Q: What does PBEsol give for interstitial Cu at the Σ13 (510)[001] symmetric tilt grain boundary in rock-salt TiN (one solute atom per 0.91 nm²) (remark: not checked against measurements)?
A: The ground-state-site segregation energy from an interstitial site in bulk TiN (negative if energetically favourable) is -7.29 eV.